isolated neutral Ni–In atom pair, lowest electronic state found, relative to the separated-atom limit by scalar-relativistic r2SCAN (remark: not checked against measurements) -> interaction energy (0.7 Å apart) 626.6 eV, interaction energy (0.8 Å apart) 380.8 eV, interaction energy (0.9 Å apart) 239.7 eV, interaction energy (1 Å apart) 152.5 eV, interaction energy (1.1 Å apart) 97.06 eV, interaction energy (1.2 Å apart) 61.20 eV